Computed values

## gas-phase DI channel e⁻ + PtOF → 2e⁻ + PtF⁺ + O
ωB97M-V//ωB97X-D3(BJ) results
remark: not checked against measurements; a ground state's spin is unsure
thermodynamic threshold energy at 0 K: 13.96 eV

## gas-phase dissociative ionization e⁻ + GaMe(NiPr2) → Ga(NiPr2) + CH3⁺ + 2 e⁻
PBE0-D3(BJ)//ωB97X-D3(BJ) results
remark: not checked against measurements
thermodynamic threshold energy at 0 K: 11.06 eV

## gas-phase dissociative electron attachment e⁻ + Mo(NMe2) → Mo + NMe2⁻
PBE0-D3(BJ)//ωB97X-D3(BJ) results
remark: not checked against measurements
thermodynamic threshold energy at 0 K: 1.71 eV

## gas-phase DEA channel PH(CF3) + e⁻ → PH⁻ + CF3
ωB97M-V//ωB97X-D3(BJ) results
remark: not checked against measurements
thermodynamic threshold energy at 0 K: 1.92 eV